Simulation summary

AlPtCoTi (I-4m2, tetragonal) was studied in PBEsol (remark: doubtful: the average over energy may be far from the value at the Fermi level itself, and can even change the other way), where its density of states within about 0.2 eV of the Fermi level equals 0.484 states/eV per atom.

RbKNaAs (F-43m) was studied in SCAN+rVV10, where its formation energy equals -0.43 eV per atom.